Computed values

compound  system  theory  remark  O K-edge absorption onset shift relative to the same atom without the defect [eV]  defect-induced shift of the same atom's O K-edge absorption centroid [eV]
glassy InGaZnO4  O atom (of a hydroxyl; neighbours Zn at 2.04 Å (which has 4 O), Zn at 2.09 Å (5 O), In at 2.15 Å (6 O); H at 0.987 Å; 0.99 Å from the defect) at interstitial H (charge +1; as a hydroxyl; nearest metals Zn at 2.4 Å, Zn at 2.5 Å, Zn at 2.6 Å, In at 2.7 Å and Zn at 2.9 Å)  r2SCAN with a full core hole  such values missed their lab check; a learned potential made the glass; includes a lasting rearrangement of the glass  1.88  0.90